First-principles data

We ran derived from HSE06, and from the study of self-trapping (r2SCAN+rVV10, with the carrier's self-interaction removed) on BiMg2VO6 in Cmcm and found that its calculated band gap minus the self-trapped hole level depth is 2.70 eV. When α-cristobalite SiO2 in P4_12_12 is calculated with derived from HSE06, and from the study of self-trapping (r2SCAN, with the carrier's self-interaction removed), the calculated band gap minus the self-trapped hole level depth is 5.64 eV. When Cu(N2)(AsF6) in P212121 is calculated with derived from HSE06, and from the study of self-trapping (r2SCAN+rVV10, with the carrier's self-interaction removed), the calculated band gap minus the self-trapped hole level depth is 1.73 eV. When Na2MgI2Br2 in Cmmm is calculated with derived from HSE06, and from the study of self-trapping (r2SCAN+rVV10, with the carrier's self-interaction removed), the calculated band gap minus the self-trapped hole level depth is 3.25 eV. We ran derived from HSE06, and from the study of self-trapping (r2SCAN+rVV10, with the carrier's self-interaction removed) on Rb4P2S6 in P2_1/c and found that its calculated band gap minus the self-trapped hole level depth is 2.82 eV. We ran derived from HSE06, and from the study of self-trapping (r2SCAN+rVV10, with the carrier's self-interaction removed) on RbSbO3 in R-3 and found that its calculated band gap minus the self-trapped hole level depth is 1.71 eV. We ran derived from HSE06, and from the study of self-trapping (r2SCAN+rVV10, with the carrier's self-interaction removed) on NaMg23ON7F24 in P4mm and found that its calculated band gap minus the self-trapped hole level depth is 2.34 eV. When Sr4Ca6(O2)(PO4)6 in P-3 is calculated with derived from HSE06, and from the study of self-trapping (r2SCAN, with the carrier's self-interaction removed), the calculated band gap minus the self-trapped hole level depth is 1.62 eV.